{"formula": "coherently strained Pt film on bare ZrN(100)", "xc": "PBEsol", "remark": "the same calculation in r2SCAN+rVV10 missed its lab check on wetting", "energy per atom to add ML 3, referenced to strain-free bulk metal [eV]": -0.03}